Compound; Space group; Functional; Cell volume per atom [Å³/atom]
PdAu; I41/amd; r²SCAN; 16.2